DFT results

- Ga6AsSb5 (space group P3m1): LDA cell parameter a 4.238 Å, c 20.71 Å
- Si5Ge3Sn2 (space group R3m), antimony-for-tin substitution (SbSn) (next to 4 Si), 25% Sb doping: r²SCAN cell parameter a 4.044 Å, c 50.20 Å, avg. dopant–NN distance (4 neighbors) 2.621 Å, change in cell volume per atom 0.261 %
- Sn4GeSeTe4 (space group R3m): r²SCAN cell parameter a 4.375 Å, c 56.09 Å, calculated density 6.090 g/cm^3, ⟨d_NN⟩ 2.964 Å, shortest interatomic distance d_min 2.872 Å
- ZnGa2Se4 (space group I-4), In substituting for Zn, under +3% of biaxial strain in the (001) plane, 1 in 5: GGA-PBE cell parameter a 5.799 Å, c 10.89 Å, avg. dopant–NN distance (4 neighbors) 2.726 Å, change in cell volume per atom 1.303 %
- HgMg4S5 (space group Cm): r²SCAN cell parameter a 7.009 Å, b 4.047 Å, c 16.57 Å
- SnGe (space group R-3m): GGA-PBE cell parameter a 4.392 Å, c 21.83 Å, calculated density 5.229 g/cm^3, ⟨d_NN⟩ 2.662 Å, closest contact distance among atoms other than hydrogen 2.634 Å
- SiGe7 (space group P-43m): GGA-PBE cell parameter a 5.727 Å
- TiMoCN (space group P3m1): r²SCAN cell parameter a 2.962 Å, c 5.425 Å